DFT results

Task: estimate the RPA+ on r2SCAN's orbitals result for B hopping between interstitial positions in fluorite-type calcium fluoride (triply positive) (remark: 1 of the search's elastic bands or relaxations gave no result, which could hide a lower path; this method missed its lab check).
Answer: E<sub>m</sub> (3D) 0.88 eV

Task: estimate the r2SCAN with HSE06 band edges result for the Si<sub>B</sub> defect in monoclinic ZnTi(BO<sub>3</sub>)<sub>2</sub> in P2<sub>1</sub>/c, No. 14 (remark: further charges may be stable).
Answer: donor level (+/0) above E<sub>v</sub> 3.34 eV and donor level (+/0) below E<sub>c</sub> 1.05 eV

Task: estimate the r2SCAN meta-GGA result for the (010) surface of Ba2Al6O11 in Pnnm (ending in 2 Al over O and, on the other side, ending in Ba over 2 O).
Answer: surface energy averaged over both terminations 1.49 J m⁻², filled surface-state level above E<sub>v</sub> 0.61 eV and average isotropic surface stress (positive = tensile) -0.3 N/m

Task: estimate the r2SCAN meta-GGA result for the (2 0 -1) face of monoclinic Ba<sub>2</sub>In<sub>3</sub>Sn in Cm, No. 8 (terminated by Ba over In and Sn and, on the other side, terminated by Ba over In and In).
Answer: surface energy averaged over both terminations 0.47 J m⁻² and average isotropic surface stress (positive = tensile) 1.1 N/m

Q: What does r2SCAN meta-GGA give for the (1 1 1) face of cubic NiSi<sub>64</sub> in P-43m, No. 215 (terminated by 16 Si over 16 Si and Ni, from the bulk band edges)?
A: The ionization potential is 5.0 eV.

Task: estimate the r2SCAN meta-GGA result for the (0 1 0) face of orthorhombic Ti<sub>3</sub>SnO<sub>8</sub> in Immm, No. 71 (terminated by 2 O over Ti<sub>3</sub>SnO<sub>4</sub>, from the bulk band edges).
Answer: EA 5.6 eV

Task: estimate the HSE06 hybrid DFT result for H hopping between interstitial positions in tetragonal zirconia (singly negative) (remark: this method missed its lab check).
Answer: E<sub>m</sub> (3D) 1.07 eV

Q: What does r2SCAN+rVV10 give for rhombohedral Ag<sub>3</sub>IrBr<sub>8</sub> in R-3m, No. 166?
A: The exfoliation energy per unit area is 15.3 meV/Å², the exfoliation energy per atom is 70 meV per atom, the monolayer DOS at E<sub>F</sub> is 0.87 per eV per atom, the work function of the layer is 6.38 eV and the monolayer total magnetic moment is 1.02 μB per formula unit.

Q: What does r2SCAN meta-GGA give for a dilute Au solute in monoclinic Co<sub>2</sub>Al<sub>9</sub> in P2<sub>1</sub>/c, No. 14 (remark: it replaces Co)?
A: The enthalpy of solution at saturation is 0.73 eV and the solute relaxation volume is 11.0 Å³ per solute atom.

Q: What does r2SCAN meta-GGA give for a random alloy of Nb2Ga0.75Sn0.25C in P63/mmc?
A: The mean Nb–Ga NN distance is 2.86 angstrom, the mean Nb–Sn NN distance is 2.89 angstrom, the average first-neighbour Ga–Ga interatomic distance is 3.13 angstrom, the mean Ga–Sn NN distance is 3.19 angstrom and the average first-neighbour Sn–Sn interatomic distance is 3.24 angstrom.

Task: estimate the DD-RSH-CAM result for the Ba<sub>Mg</sub> defect in norsethite barium magnesium carbonate in R-3c, No. 167.
Answer: donor level (+/0) above E<sub>v</sub> 1.80 eV, donor level (+/0) below E<sub>c</sub> 7.27 eV, acceptor level (0/−) above E<sub>v</sub> 7.26 eV, acceptor level (0/−) below E<sub>c</sub> 1.81 eV, double acceptor level (−/2−) above E<sub>v</sub> 7.38 eV and double acceptor level (−/2−) below E<sub>c</sub> 1.68 eV

Task: estimate the r2SCAN+rVV10 with HSE06 band edges result for the V<sub>As</sub> defect in monoclinic Ca<sub>6</sub>Sb<sub>2</sub>AsP in P2<sub>1</sub>/c, No. 14.
Answer: unpaired electron number in the q = +2 state 1, unpaired electron number in the q = +1 state 0.00 and unpaired electron number in the q = 0 state 1

Task: estimate the HSE06 hybrid DFT result for the N<sub>O</sub>-Si<sub>Sc</sub> associate in C-type scandium oxide.
Answer: pairing energy (N<sub>O</sub><sup>4+</sup> + Si<sub>Sc</sub><sup>+</sup> → (N<sub>O</sub>–Si<sub>Sc</sub>)<sup>5+</sup>, > 0 is attractive) 0.44 eV, pairing energy (N<sub>O</sub><sup>3+</sup> + Si<sub>Sc</sub><sup>+</sup> → (N<sub>O</sub>–Si<sub>Sc</sub>)<sup>4+</sup>, > 0 is attractive) 1.12 eV, pairing energy (N<sub>O</sub><sup>2+</sup> + Si<sub>Sc</sub><sup>+</sup> → (N<sub>O</sub>–Si<sub>Sc</sub>)<sup>3+</sup>, > 0 is attractive) 0.78 eV, pairing energy (N<sub>O</sub><sup>+</sup> + Si<sub>Sc</sub><sup>+</sup> → (N<sub>O</sub>–Si<sub>Sc</sub>)<sup>2+</sup>, > 0 is attractive) 0.79 eV, pairing energy (N<sub>O</sub><sup>0</sup> + Si<sub>Sc</sub><sup>+</sup> → (N<sub>O</sub>–Si<sub>Sc</sub>)<sup>+</sup>, > 0 is attractive) 0.70 eV and pairing energy (N<sub>O</sub><sup>-</sup> + Si<sub>Sc</sub><sup>+</sup> → (N<sub>O</sub>–Si<sub>Sc</sub>)<sup>0</sup>, > 0 is attractive) 0.76 eV

Task: estimate the r2SCAN+rVV10 result for the (010) surface of Pb3SnTe4 in Pmn21 (ending in Te over Sn).
Answer: outward relaxation of surface Te atoms relative to the slab center -0.10 angstrom

Task: estimate the r2SCAN meta-GGA result for the (1 2 1) face of tetragonal FeIr<sub>4</sub> in I4/m, No. 87 (terminated by FeIr<sub>4</sub> over FeIr<sub>4</sub>).
Answer: work function 5.3 eV

Q: What does r2SCAN with HSE06 band edges give for the Mo<sub>Sb</sub> defect in monoclinic SbO<sub>2</sub>F in Cc, No. 9 (Δμ from equilibrium with the host's decomposition products) (remark: further charges may be stable)?
A: The defect formation enthalpy with the Fermi energy at midgap is -0.70 eV.

Q: What does HSE06 hybrid DFT give for the B<sub>Hf</sub> defect in monoclinic hafnium oxide (remark: further charges may be stable)?
A: The transition level (3+/−) above E<sub>v</sub> is 0.87 eV and the transition level (3+/−) below E<sub>c</sub> is 4.85 eV.

Q: What does r2SCAN with HSE06 band edges give for the Ge<sub>Te</sub> defect in trigonal MgGeTeO<sub>6</sub> in P-31c, No. 163 (Δμ from equilibrium with the host's decomposition products) (remark: further charges may be stable)?
A: The E<sub>f</sub>(q = -1, E<sub>F</sub> = E<sub>VBM</sub>) is 5.21 eV and the E<sub>f</sub>(q = -2, E<sub>F</sub> = E<sub>VBM</sub>) is 7.96 eV.

Q: What does r2SCAN meta-GGA give for the (10-11) face of hexagonal GdCd<sub>2</sub> in P6/mmm, No. 191 (terminated by Cd over Gd)?
A: The magnetization integrated within the sphere around each topmost Gd atom is 7.37 μ_B.

Task: estimate the HSE06 hybrid DFT result for the Cr<sub>As</sub> defect in orpiment (arsenic trisulfide) (at (0.38, 0.18, 0.01) on a 4e lattice site).
Answer: donor level (+/0) above E<sub>v</sub> 0.07 eV, donor level (+/0) below E<sub>c</sub> 2.65 eV, acceptor level (0/−) above E<sub>v</sub> 1.74 eV and acceptor level (0/−) below E<sub>c</sub> 0.98 eV

Task: estimate the r2SCAN+rVV10 with HSE06 band edges result for the Sb<sub>Te</sub> defect in hexagonal molybdenum ditelluride (MoTe<sub>2</sub>) in P-6m2, No. 187 (2h site at (1/3, 2/3, 0.08)) (remark: further charges may be stable).
Answer: acceptor level (0/−) above E<sub>v</sub> 0.13 eV and acceptor level (0/−) below E<sub>c</sub> 1.14 eV

Q: What does HSE06 hybrid DFT give for the (10-10) surface of Ba12Cl5F19 in P-62m (ending in F over BaF, from the bulk band edges)?
A: The ionization potential is 7.1 eV.

Q: What does r2SCAN meta-GGA give for the (0 0 1) face of ε-Cu<sub>3</sub>Sn in Pmmn, No. 59 (terminated by Sn over Cu)?
A: The direction-averaged surface stress (tensile positive) is 2.6 N/m.

Task: estimate the r2SCAN meta-GGA result for the (102) surface of CdBeS2 in I-42d (ending in S over Cd2Be2S2).
Answer: surface energy σ 0.5 J m⁻²

Q: What does r2SCAN meta-GGA give for the (100) surface of Gd4MgRh in F-43m (ending in 2 Rh over 2 Gd)?
A: The work function is 3.3 eV.

Task: estimate the HSE06 hybrid DFT result for the Be<sub>Ga</sub>-Ge<sub>Ga</sub> associate in monoclinic gallium oxide.
Answer: pairing energy (Fermi level at the host's own trapped hole's level, > 0 is attractive) -0.23 eV, pairing energy (Fermi level in the middle of the gap, > 0 is attractive) 0.44 eV, pairing energy (Fermi level at the conduction band minimum, > 0 is attractive) 0.44 eV and pairing energy (neutral defects, > 0 is attractive) 3.43 eV

Q: What does HSE06 hybrid DFT give for the Te<sub>i</sub> defect in rhombohedral TeSe<sub>2</sub> in R-3m, No. 166 (remark: further charges may be stable)?
A: The donor level (+/0) above E<sub>v</sub> is 0.41 eV and the donor level (+/0) below E<sub>c</sub> is 0.00 eV.

Task: estimate the r2SCAN meta-GGA result for the (1 0 2) face of tetragonal Be<sub>2</sub>GeSiN<sub>4</sub> in I-4, No. 82 (terminated by Be<sub>2</sub>GeSiN<sub>4</sub> over Be<sub>2</sub>GeSiN<sub>4</sub>, from the bulk band edges).
Answer: ionization potential 6.8 eV

Task: estimate the HSE06 hybrid DFT result for the (10-10) face of trigonal Ca<sub>3</sub>SeS<sub>2</sub> in P-3m1, No. 164 (terminated by half a layer of CaSe over CaS, from the bulk band edges).
Answer: EA 2.2 eV

Q: What does r2SCAN meta-GGA give for the V<sub>O</sub><sup>0</sup> defect in pyrite-type zinc peroxide (oxygen chemical potential at its upper limit)?
A: The formation energy before relaxation is 1.41 eV and the net magnetic moment change Δμ is 0.0 μ_B.

Q: What does r2SCAN+rVV10 give for the (10-11) face of pilsenite (Bi<sub>4</sub>Te<sub>3</sub>) (terminated by Te over Bi)?
A: The outward relaxation of surface Te atoms relative to the slab center is -0.08 angstrom.

Task: estimate the r2SCAN+rVV10 result for rhombohedral BaSrIrGa in R3m, No. 160.
Answer: exfoliation energy per unit area 37.3 meV/Å², exfoliation energy per atom 152 meV per atom, electrostatic potential step across the monolayer 0.08 eV, layer thickness between outermost atomic planes 4.02 angstrom and relaxation strain of the exfoliated layer 1.4 %